Computed values

Calculations on BaNi2Rh (Pmmn) with r2SCAN yield an energy of formation of -0.05 eV/atom.